Crystal  Symmetry  Method  Total magnetic moment per atom [μ_B/atom]
orthorhombic beryllium carbonate  Ama2  r2SCAN  0.00
LiMgBN2  R3m  r2SCAN  0.00
cubic Ge1 Li2 Sc1  Fm-3m  PBE  0.00
cubic Mn7 Na1 O12  Im-3  r2SCAN  1.30
LaSc(BO3)2  P-31c  PBE  0.00
hexagonal Li1 Lu1 Pb1  P6_3/mmc  r2SCAN  0.00
orthorhombic nickel sulfate  Cmcm  r2SCAN+rVV10  0.00
orthorhombic Hf1 N3 Th1  Cmce  r2SCAN  0.00
rhombohedral Na1 Sb1 Sn1  R-3m  r2SCAN  0.00
orthorhombic Cs1 F2 O1 Tl1  Cmcm  HSE06  0.00
LaSbO3  P21/c  r2SCAN+rVV10  0.00
tetragonal Br1 Ca2 Fe1 O3  P4/nmm  r2SCAN+U  0.00